DFT results

Within r²SCAN, a neutral B vacancy in B14O in R3m (B-rich) is found to have an E_f of -1.44 eV.

Within r²SCAN, a neutral N-site vacancy (V_N) in MnScN (manganese scandium nitride) in P4/nmm (N-rich conditions) is found to have an E_f of 4.17 eV.

A neutral Zn-site vacancy (V_Zn) in Zn23Be2S24 (zinc beryllium sulfide) in Cm (Zn-rich conditions) was studied in r²SCAN, where its E_f equals 0.50 eV.

A neutral K-site vacancy (V_K) in K28H26O in Cm (K-rich conditions) was studied in r2SCAN+rVV10, where its E_f equals 1.79 eV.

Within r2SCAN+rVV10, a neutral Ag-site vacancy (V_Ag) in AgCrSe2 (silver chromium selenide) in R3m (Ag-rich conditions) is found to have an E_f of 0.24 eV.

A neutral O-site vacancy (V_O) in InSiAsO6 in P312 (O-rich conditions) was studied in HSE, where its E_f equals 4.41 eV.

Within r²SCAN, a neutral N-site vacancy (V_N) in TmHfN2 (thulium hafnium nitride) in R-3m (N-rich conditions) is found to have an E_f of 4.60 eV.

A neutral O-site vacancy (V_O) in Al4SiO8 in C2/m (O-rich conditions) was studied in r²SCAN, where its E_f equals 6.61 eV.

Within r²SCAN, a neutral N-site vacancy (V_N) in LaFe2AsN in Cmcm (N-rich conditions) is found to have an E_f of 3.09 eV.

A neutral Al-site vacancy (V_Al) in Hf2AlC MAX phase (Al-rich conditions) was studied in r²SCAN, where its E_f equals 2.92 eV.

A neutral Zn-site vacancy (V_Zn) in ordered Hg0.5Cd0.25Zn0.25S in I-42m (Zn-rich conditions) was studied in r²SCAN, where its E_f equals 3.82 eV.

A neutral N-site vacancy (V_N) in Zr2AlN (zirconium aluminum nitride) in Pmmn (N-rich conditions) was studied in r²SCAN, where its E_f equals 3.42 eV.

Within r²SCAN, a neutral Se-site vacancy (V_Se) in Ca8Cd7As6Se6 in Cm (Se-rich conditions) is found to have an E_f of 3.57 eV.

Within r²SCAN, a neutral O-site vacancy (V_O) in Zr2O(AsO4)2 in C2/m (O-rich conditions) is found to have an E_f of 2.41 eV.

Within r²SCAN, a neutral C-site vacancy (V_C) in ScZrC (scandium zirconium carbide) in F-43m (C-rich conditions) is found to have an E_f of 2.63 eV.

Within r²SCAN, a neutral Ir-site vacancy (V_Ir) in RuIr3Ga4 intermetallic in Im-3m (Ir-rich conditions) is found to have an E_f of 0.80 eV.

Within r²SCAN, a neutral O-site vacancy (V_O) in PtTi15O32 (platinum titanium oxide) in P-4m2 (O-rich conditions) is found to have an E_f of 2.27 eV.

Within r²SCAN, a neutral O-site vacancy (V_O) in pyrochlore Hg2Ru2O7 (O-rich conditions) is found to have an E_f of 1.20 eV.

Within r2SCAN+rVV10, a neutral Cd-site vacancy (V_Cd) in ordered Mg0.75Cd0.25Te in I-42m (Cd-rich conditions) is found to have an E_f of 3.52 eV.

Within r2SCAN+rVV10, a neutral Cu-site vacancy (v_Cu) in RbKCuVTe4 in P2/c (Cu-rich conditions) is found to have an E_f of 0.90 eV.

A neutral Ag-site vacancy (V_Ag) in Ag2HgGeTeSe3 in Cm (Ag-rich conditions) was studied in r2SCAN+rVV10, where its E_f equals 0.32 eV.

A neutral Zn vacancy in Ba4La8Zn3SnO20 in P2 (Zn-rich) was studied in r2SCAN+U, where its E_f equals 1.82 eV.

Within r2SCAN+rVV10, a neutral Sb vacancy in CaSb2Te4 in R-3m (Sb-rich) is found to have an E_f of 1.49 eV.

A neutral Sc-site vacancy (V_Sc) in KScSe2 (potassium scandium selenide) in R-3m (Sc-rich conditions) was studied in r²SCAN, where its E_f equals 8.31 eV.

Within r²SCAN, a neutral O-site vacancy (V_O) in ThTi2O6 (thorium titanium oxide) in P-31m (O-rich conditions) is found to have an E_f of 5.89 eV.

A neutral O-site vacancy (V_O) in PtTa2O7 (platinum tantalum oxide) in C2/c (O-rich conditions) was studied in r²SCAN, where its E_f equals 3.08 eV.

Within r2SCAN+rVV10, a neutral Cu-site vacancy (V_Cu) in sulvanite Cu3NbTe4 (Cu-rich conditions) is found to have an E_f of 1.02 eV.

Within r2SCAN+U, a neutral O-site vacancy (V_O) in Ti24Ta2O53 (titanium tantalum oxide) in C2 (O-rich conditions) is found to have an E_f of 1.32 eV.

Within r²SCAN, a neutral O-site vacancy (V_O) in Pb4PtIr3O14 (lead platinum iridium oxide) in R-3m (O-rich conditions) is found to have an E_f of 0.21 eV.

A neutral N-site vacancy (V_N) in Mn10AlSi9N20 in P1 (N-rich conditions) was studied in r²SCAN, where its E_f equals 2.27 eV.

A neutral Li-site vacancy (V_Li) in LiFeIr3Al intermetallic in P3m1 (Li-rich conditions) was studied in r²SCAN, where its E_f equals 2.12 eV.

A neutral Te vacancy in KBa7Bi2SbTe3 in P1 (Te-rich) was studied in r2SCAN+rVV10, where its E_f equals 4.60 eV.